Simulation summary

Task: estimate the DFT (r2SCAN) result for an O atom (neighbours Ga at 1.86 Å (which has 4 O), Ga at 1.88 Å (4 O), Ga at 1.91 Å (4 O); 3.26 Å from the defect) at an O vacancy holding one H (charge +1; as H on metal; the missing O was bonded to 3 Ga; nearest metals Ga at 1.9 Å, Ga at 2.1 Å, Ga at 2.1 Å, Ga at 3.0 Å and Ga at 3.2 Å) in amorphous-phase Ga2O3 (remark: such values missed their lab check; a learned potential made the glass).
Answer: quadrupole coupling C_Q of ¹⁷O 6.19 MHz and field-gradient asymmetry η 0.35

Q: What does LAK on r2SCAN geometries give for an O atom (neighbours Zn at 1.95 Å (which has 4 O), Ga at 1.95 Å (4 O), Zn at 1.97 Å (4 O), Ga at 2.03 Å (4 O); 2.38 Å from the defect) at an O vacancy holding one H (charge -1; as H on metal; the missing O was bonded to 2 Ga and 1 Zn; nearest metals Ga at 1.4 Å, Zn at 1.9 Å, Ga at 2.3 Å, Ga at 3.0 Å and Zn at 3.4 Å) in amorphous-phase InGaZnO4 (remark: such values missed their lab check; a learned potential made the glass; it may ionize in a larger cell; metals trap two of the electrons, and in HSE06 such forms are almost never as stable as charge +1)?
A: The quadrupole coupling C_Q of ¹⁷O is 2.08 MHz and the field-gradient asymmetry η is 0.53.

Q: What does DFT (r2SCAN) give for an O atom (bonded to 1 In and 2 Ga at 1.84 to 2.13 Å) in amorphous In-Ga-O with In:Ga = 1:2 (no defects, quench #5) (remark: such values missed their lab check; a learned potential made the glass)?
A: The quadrupole coupling C_Q of ¹⁷O is 5.42 MHz and the field-gradient asymmetry η is 0.13.

Q: What does LAK on r2SCAN geometries give for an O atom (neighbours Ga at 1.81 Å (which has 4 O), Zn at 1.99 Å (4 O), In at 2.17 Å (5 O); 2.47 Å from the defect) at an O vacancy (charge +2; the missing O was bonded to 2 In, 1 Ga and 1 Zn; nearest metals Zn at 2.3 Å, In at 2.5 Å, In at 2.7 Å, Ga at 2.9 Å and In at 3.1 Å) in amorphous In-Ga-Zn oxide (In:Ga:Zn = 3:1:1) (remark: such values missed their lab check; a learned potential made the glass)?
A: The quadrupole coupling C_Q of ¹⁷O is -3.87 MHz and the field-gradient asymmetry η is 0.69.

Task: estimate the LAK on r2SCAN geometries result for an O atom (bonded to 1 Ga and 3 Zn; 3.24 Å from the defect) at an O vacancy holding one H (charge -1; as H on metal; the missing O was bonded to 1 Ga and 2 Zn; nearest metals Zn at 1.5 Å, Zn at 2.1 Å, Ga at 2.7 Å, Ga at 2.9 Å and Ga at 3.4 Å) in amorphous Ga-Zn-O with Ga:Zn = 1:1 (remark: such values missed their lab check; a learned potential made the glass; metals trap two of the electrons).
Answer: quadrupole coupling C_Q of ¹⁷O 1.70 MHz

Task: estimate the HSE06 on r2SCAN geometries result for an O atom (bonded to 3 In; 3.51 Å from the defect) at an O vacancy (charge +2; the missing O was bonded to 3 In; nearest metals In at 1.8 Å, In at 2.1 Å, In at 2.5 Å, In at 3.3 Å and Ga at 3.3 Å) in amorphous In-Ga oxide (In:Ga = 2:1) (remark: such values missed their lab check; a learned potential made the glass; includes a lasting rearrangement of the glass).
Answer: quadrupole coupling C_Q of ¹⁷O 6.18 MHz

Q: What does LAK on r2SCAN geometries give for an O atom (bonded to 2 Ga and 1 Zn; 2.82 Å from the defect) at interstitial H (charge +1; as a hydroxyl; nearest metals Ga at 2.5 Å, In at 2.6 Å, In at 2.8 Å, In at 3.1 Å and In at 3.3 Å) in amorphous InGaZnO_x (In/Ga/Zn molar ratio 3/2/1) (remark: such values missed their lab check; a learned potential made the glass)?
A: The quadrupole coupling C_Q of ¹⁷O is 5.33 MHz.

Q: What does HSE06 on r2SCAN geometries give for an O atom (bonded to 4 In at 2.09 to 2.30 Å) in amorphous InGaZnO_x (In/Ga/Zn molar ratio 10/1/1) (no defects, quench #7) (remark: such values missed their lab check; a learned potential made the glass)?
A: The quadrupole coupling C_Q of ¹⁷O is 2.47 MHz.

Task: estimate the HSE06 on r2SCAN geometries result for an O atom (bonded to 2 In and 2 Zn; 3.40 Å from the defect) at interstitial H (charge -1; as a hydroxyl; nearest metals In at 2.4 Å, Zn at 2.5 Å, Zn at 2.5 Å, In at 2.6 Å and Zn at 3.4 Å) in amorphous In-Zn-O with In:Zn = 1:2 (remark: such values missed their lab check; a learned potential made the glass; it may ionize in a larger cell; metals trap two of the electrons, and in HSE06 such forms are almost never as stable as charge +1).
Answer: quadrupole coupling C_Q of ¹⁷O 2.36 MHz

Q: What does DFT (r2SCAN) give for an O atom (bonded to 1 In and 2 Ga; to 2 In and 2 Ga without the defect; 2.17 Å from the defect) at an O vacancy (charge 0; the missing O was bonded to 2 In and 2 Ga; nearest metals In at 1.9 Å, Ga at 1.9 Å, Ga at 2.4 Å, In at 2.4 Å and In at 3.6 Å) in amorphous InGaZnO_x (In/Ga/Zn molar ratio 2/3/1) (remark: such values missed their lab check; a learned potential made the glass)?
A: The quadrupole coupling C_Q of ¹⁷O is 5.43 MHz and the field-gradient asymmetry η is 0.42.

Q: What does DFT (r2SCAN) give for an O atom (bonded to 2 Ga and 2 Zn at 1.88 to 2.23 Å) in amorphous InGaZnO_x (In/Ga/Zn molar ratio 1/2/1) (no defects, quench #6) (remark: such values missed their lab check; a learned potential made the glass)?
A: The quadrupole coupling C_Q of ¹⁷O is 3.91 MHz and the field-gradient asymmetry η is 0.28.

Q: What does HSE06 on r2SCAN geometries give for an O atom (bonded to 2 Ga and 1 Zn; 3.10 Å from the defect) at an O vacancy holding one H (charge +1; as H on metal; the missing O was bonded to 2 Ga and 2 Zn; nearest metals Ga at 2.2 Å, Zn at 2.4 Å, Ga at 2.4 Å, Zn at 2.6 Å and Ga at 3.5 Å) in amorphous Ga-Zn-O with Ga:Zn = 2:1 (remark: such values missed their lab check; a learned potential made the glass)?
A: The quadrupole coupling C_Q of ¹⁷O is 4.93 MHz.